DFT results

* Ca4SiTe2 (I-42d): r2SCAN+rVV10 energy of formation -1.3 eV/atom
* Li2AgI3 (Cmc21): r2SCAN+rVV10 energy of formation -1.0 eV/atom
* CeIr3Sn2 (P6mm): DFT-r2SCAN energy of formation -0.5 eV/atom
* TiSi2O6 (C2): DFT-r2SCAN energy of formation -3.1 eV/atom